DFT results

Formula	System	Method	Remark	Molecular ΔE_ads (negative for binding) [eV]
amorphous HfO2 surface with 6.7 OH per nm², after Ru(cymene)(chd) adsorption via H transfer from O-H* to chd, giving O-Ru(cymene)(chd·H)*	H2 adsorbed, lateral cell area: 1.19 nm²	ωB97M-V//r2SCAN+rVV10	not checked against measurements; one patch of a glass that a learned potential made	-0.16